Within HSE06 ΔSCF on r2SCAN+rVV10 geometries, a Hf atom (in Cl3Hf; bonded to 3 Cl, and to Si of the surface) of the adsorbed product of the step Si-H* + HfCl4 → Si-HfCl3* + HCl on 4H-SiC(0001):H (one H on every first-layer Si) (coverage 1.02 per nm²) (remark: not checked against measurements; the product may have lower forms; less sure for a transition metal in a compound) is found to have a core-level Hf 4f7/2 binding-energy shift (relative to Hf bonded to 4 Cl in gaseous HfCl4) of -2.01 eV.
Reacted H2 (split into 2 × H (on Ir)) on Ir(111), with a quarter layer of O in fcc hollows (2×2) (coverage 0.98 per nm²) was studied in r2SCAN on r2SCAN+rVV10 geometries (remark: other products may be lower), where its work function with the adsorbate equals 5.72 eV.
the gas-phase dissociative ionization e⁻ + MoO2(NH2)2 → MoO(NH2)2⁺ + O + 2 e⁻ was studied in ωB97M-V//ωB97X-D3(BJ) (remark: not checked against measurements), where its thermochemical threshold energy at 0 K equals 13.58 eV.
One Ar atom in amorphous SiCN:H with a hydrogen content of 21 at.% (simulation cell Si₄₆N₃₂C₂₆H₂₈) (at one cell's bottleneck, in a ring of 9 Si, 4 C and 5 N atoms, centred 1.34 Å from the nearest atom of the undisturbed glass, closest contact Ar to H 2.05 Å) was studied in r2SCAN on r2SCAN+rVV10 geometries (remark: not checked against measurements; the glass is a bond-switching model), where its barrier to permeation (highest point of the easiest path through the glass, relative to the free gas) equals 2.91 eV and its barrier to diffusion (highest point of the easiest path through the glass, relative to the lowest site) equals 2.54 eV.
gaseous Ga(AsH3) (name: (arsine)gallium) was studied in ωB97X-D3(BJ), where its zero-point energy equals 0.630 eV, its lowest harmonic wavenumber equals 118 cm-1 and its highest harmonic wavenumber equals 2294 cm-1.
Si(100)-(2×1), with one H on each dimer atom, after adsorbing 1.7 HCl per nm² (1.18 nm² cell) was studied in r2SCAN+rVV10 (remark: a rebuilt layer, which a real surface needn't reach; from a provisional projection), where its mean H-Si ICOHP (added H bonded to 1 Si) equals -6.02 eV and its mean H-Si bond order ICOBI (added H bonded to 1 Si) equals 0.94.
Within optB88-vdW//rev-vdW-DF2, the reaction Ru(CH2CHCHCH2)(CO)3(g) + 11 O3(g) → Ru(s) + 4 CO2(g) + 3 CO(g) + 11 O2(g) + 3 H2O(g) (remark: this method missed its lab check, putting depositions too far uphill) is found to have an electronic reaction energy of -35.77 eV, a reaction free energy with each gas at 1 bar (200 °C) of -41.89 eV, a reaction free energy with each gas at 1 bar (300 °C) of -43.17 eV and a reaction free energy with each gas at 1 bar (400 °C) of -44.42 eV.
Within PBE0-D3(BJ), gaseous Hf(iPr)4 is found to have a Hf-C distance (centre to ligand) of 2.214 Å, an intrinsic atomic orbital charge on the central Hf of 1.45 e and a Bader charge on the central Hf of 2.23 e.
the gas-phase dissociation SiF3(OPh) → SiF2(OPh) + F was studied in PBE0-D3(BJ)//ωB97X-D3(BJ) (remark: not checked against measurements), where its bond dissociation energy at 0 K equals 6.74 eV.
the gas-phase reaction NiCp2 + H2 → NiCpH + CpH was studied in transition-state theory on r2SCAN-D4//PBE0-D3(BJ) (remark: not checked against measurements; the saddle lies below the separated products; oxidative addition wasn't searched), where its log10 of the rate per molecule in s⁻¹ under 100 Pa of the co-reactant (200 °C) equals -10.9, its log10 of the rate per molecule in s⁻¹ under 100 Pa of the co-reactant (300 °C) equals -8.2 and its log10 of the rate per molecule in s⁻¹ under 100 Pa of the co-reactant (400 °C) equals -6.2.
Within r²SCAN, an O atom (neighbours Zn at 2.02 Å (which has 4 O), Zn at 2.03 Å (4 O), In at 2.11 Å (3 O), In at 2.38 Å (6 O); 1.67 Å from the defect) at an O vacancy (charge +1; the missing O was bonded to 1 In and 3 Zn; nearest metals Zn at 1.9 Å, Zn at 2.4 Å, In at 2.4 Å, Zn at 2.5 Å and In at 3.3 Å) in amorphous In-Zn oxide (In:Zn = 2:1) (remark: not checked against measurements; a learned potential made the glass; this form is never the stable one in HSE06) is found to have an isotropic ¹⁷O hyperfine coupling of -61.1 MHz, a principal ¹⁷O hyperfine value (smallest in size) of -44.0 MHz, a principal ¹⁷O hyperfine value (middle in size) of -44.3 MHz and a principal ¹⁷O hyperfine value (largest in size) of -94.9 MHz.
Within r2SCAN on r2SCAN+rVV10 geometries, a surface Si atom (bonded to 4 Ni and Si, and to C of the adsorbate; 0.2 Å above the adsorbate-free surface's top heavy atom; one of 2 alike) beside intact adsorbed C2H2 on bare Pnma-NiSi(010) (shortest cell edge along b) (coverage 0.89 per nm²) (remark: the thin slab distorts; the surface is metastable, as it has a lower form) is found to have a Bader charge of Si (ground state) of 0.92 e and a Bader charge of Si (with the core hole, counting its charge) of 0.04 e.
bismuth substituting for lead at the 180-degree domain wall on (100) in tetragonal PbTiO₃ (with a and b clamped to SrTiO3, charge +1, defect at (0, 0, 0) of the non-polar parent's cell, one defect per 65 Å² of wall) was studied in PBEsol on r2SCAN+rVV10 geometries (remark: not checked against measurements; uncorrected for its images' field, which can attract the wall), where its binding energy to the wall (positive if they attract) equals 0.009 eV and its size of its energy difference between the two domains equals 0.001 eV.
a pair of neutral S and Mo atoms in vacuum (lowest electronic state found, classical scattering by the repulsive part of the potential, S striking Mo at rest, by laboratory energy) was studied in scalar-relativistic r2SCAN (remark: not checked against measurements), where its nuclear stopping cross section (at 133 eV) equals 192 eV Å², its nuclear stopping cross section (at 400 eV) equals 354 eV Å², its nuclear stopping cross section (at 1334 eV) equals 592 eV Å² and its nuclear stopping cross section (at 4002 eV) equals 854 eV Å².
The reaction Si-O + H2O → Si-OH + H-O of one molecule with one Si-O bond in HfSiO₄ in the amorphous state (at one 1.65 Å bond picked for a low transition state, with the attacked Si bonded to 4 O, and the leaving O to 1 Si and 2 Hf at angles of 102° and 127° to the bond, before the molecule comes) was studied in r2SCAN+rVV10 (remark: a learned potential made the glass), where its Bader charge of the attacked Si equals 3.24 e and its Bader charge of the leaving O equals -1.50 e.
Within RPBE//rev-vdW-DF2, Cl₄W in C2/m, No. 12 (remark: not checked against measurements; has imaginary modes) is found to have a harmonic enthalpy of formation at 298 K (from solid W and Cl2 gas at 1 bar) of -0.726 eV/atom.
Within PBE0-D3(BJ)//ωB97X-D3(BJ), gaseous BFBr (name: bromofluoroboron) (remark: not checked against measurements) is found to have a vertical ionization energy of 9.33 eV, a vertical electron affinity of 0.75 eV, an adiabatic electron affinity of 1.44 eV and an anion vertical detachment energy of 2.89 eV.
Within HISS + one-dimensional multiphonon theory with HSE06 coupling, C on O's site in monoclinic HfO2 in P21/c (on the O site with 3 Hf neighbours at a mean 2.08 Å, net spin 0 μB at charge +2 and 1 μB at charge +1, in a metastable form at charge +2) (remark: one charge is never the lowest (negative U); the spin is unsure; a lower electronic state was found; other routes probably dominate; such values missed their lab check badly, and real capture can be far faster) is found to have a direct multiphonon capture cross-section at 300 K (electron capture at charge +2) of 8.7e-22 cm².
the gas-phase reaction Cu(hfac) → Cu + hfac (hfac: hexafluoroacetylacetonato) was studied in a collision-limit estimate on ωB97M(2)//PBE0-D3(BJ) (remark: not checked against measurements), where its log10 of an upper bound on the high-pressure rate constant in s⁻¹ (200 °C) equals -24.4, its log10 of an upper bound on the high-pressure rate constant in s⁻¹ (300 °C) equals -17.0 and its log10 of an upper bound on the high-pressure rate constant in s⁻¹ (400 °C) equals -11.9.
wurtzite-structure AlN containing 16.7 at.% zinc and 16.7 at.% hafnium relative to total cations ((0001) film at 0% biaxial strain, one quasi-random Al32Zn8Hf8N48 cell, single domain) was studied in r²SCAN (remark: not checked against measurements), where its piezoelectric constant e33 equals 2.03 C/m², its piezoelectric constant e31 equals -0.63 C/m², its piezoelectric constant e15 equals -0.28 C/m² and its piezoelectric constant e31,f of a clamped film equals -1.55 C/m².
the gas-phase reaction TiCl3(NHMe) → TiCl3 + NHMe was studied in ωB97M-V//PBE0-D3(BJ) (remark: not checked against measurements; unsure, as CCSD(T) disagrees), where its bond dissociation enthalpy at 298 K equals 295.5 kJ/mol, its Gibbs energy of reaction at 298 K and 1 bar equals 245 kJ/mol, its Gibbs energy of reaction at 500 K and 1 bar equals 211 kJ/mol and its Gibbs energy of reaction at 700 K and 1 bar equals 177 kJ/mol.
The Auᵢ defect in β-N₄Si₃ (charge +1, atom: Au with 9 N at 2.37 to 2.86 Å and 3 Si at 2.74 Å, part of the defect) was studied in r2SCAN ΔSCF (remark: such values missed their lab check, which had only other elements; the frozen core may make Au's shifts too large), where its core-level Au 4f binding-energy shift (relative to Au on Si's site at charge -3) equals 2.82 eV, its initial-state part of the Au 4f shift (relative to Au on Si's site at charge -3) equals 2.35 eV and its final-state (screening) part of the Au 4f shift (relative to Au on Si's site at charge -3) equals 0.47 eV.
a pair of neutral Be and W atoms in vacuum (lowest electronic state found, spin-unrestricted) was studied in scalar-relativistic Hartree-Fock (remark: unlike r2SCAN's), where its net number of unpaired spins (0.25 Å apart) equals 2, its net number of unpaired spins (0.3 Å apart) equals 2, its net number of unpaired spins (0.35 Å apart) equals 2, its net number of unpaired spins (1.5 Å apart) equals 4 and its net number of unpaired spins (1.6 Å apart) equals 4.
Within LDA on rescaled PBEsol geometries, the [011] step on the (100) surface of NTi in Fm-3m, No. 225 (unreconstructed, one layer high, from the vicinal (7 -1 1) surface with terraces 10.4 Å wide, lowest-energy edge termination in PBEsol at midway chemical potentials, whose least coordinated atom is N with 3 neighbours, with 0.5 more N atoms per period than the crystal and its terraces would have) (remark: such dipoles came out smaller than the few measured ones) is found to have a step dipole moment per period (positive if it lowers the work function) of -0.584 D.